## LuO2Rb (space group R-3m, no. 166), neutral H_i, 28-atom cell, from the pure elements
r²SCAN+D4 results
remark: doubtful: it includes the strain energy of another functional's geometry
E_f: 2.62 eV

## LiAg (space group P3m1), neutral Ag vacancy (site 1 of 2), 36-atom cell, Ag-rich
r²SCAN+D4 results
E_f: 1.01 eV

## Ge7Si3 (space group Cm, no. 8), neutral V_Ge (site 1 of 4), 30-atom cell, Ge-rich
DFT-PBE results
remark: doubtful: it includes the strain energy of another functional's geometry
E_f: 1.95 eV

## NbSe2 (space group P63/mmc), neutral Nb vacancy, 24-atom cell, Nb-rich
DFT-PBE results
remark: doubtful: it includes the strain energy of another functional's geometry
E_f: 3.98 eV

## AsLiN4NaP (space group I-4, no. 82), neutral P_Li, 32-atom cell, from the pure elements
DFT-PBEsol results
E_f: 5.13 eV

## CSnZr2 MAX phase, neutral C_i, 32-atom cell, from the pure elements
DFT-r2SCAN results
E_f: 2.25 eV

## Bi5SbTe9, neutral V_Te (site 7 of 9) in a sheet, 30-atom cell, from the pure elements
DFT-PBEsol results
E_f: 1.32 eV

## Al6As4PSb (space group P3m1, no. 156), neutral P_Sb, 48-atom cell, from the pure elements
WC results
remark: doubtful: it includes the strain energy of another functional's geometry
E_f: -0.95 eV

## Al3NPSb (space group Cm, no. 8), neutral V_P, 36-atom cell, from the pure elements
MACE-MPA-0 (machine-learned potential) results
remark: doubtful: it relaxed to a cell whose proportions differ from the given one's by over 8%
E_f: 2.04 eV

## Ga8LiNa (space group C2/m, no. 12), neutral Li_i, 30-atom cell, from the pure elements
DFT-r2SCAN results
E_f: -0.17 eV

## β-silicon nitride, neutral V_N (site 1 of 2), 28-atom cell, N-rich
DFT-PBE results
E_f: 5.58 eV

## GaHf2Sb3 (space group P-4m2, no. 115), neutral V_Hf, 24-atom cell, from the pure elements
DFT-PBEsol results
E_f: 3.19 eV

## Cl2La2P2Sr (space group Cc, no. 9), neutral P_i, 28-atom cell, from the pure elements
PW91 results
remark: doubtful: it includes the strain energy of another functional's geometry
E_f: 1.89 eV

## SnGe4SeTe4 (space group Cm), neutral Ge vacancy (site 4 of 4), 30-atom cell, from the pure elements
r²SCAN+rVV10 results
remark: doubtful: it includes the strain energy of another functional's geometry
E_f: 0.70 eV

## Al2As4Ga3Sb (space group Cm, no. 8), neutral Sb_Ga (site 1 of 3), 30-atom cell, from the pure elements
MACE-MPA-0 (machine-learned potential) results
E_f: 1.58 eV

## IrO4Ti (space group Cmmm, no. 65), neutral V_Ir, 24-atom cell, from the pure elements
SevenNet-0 (machine-learned potential) results
E_f: 3.02 eV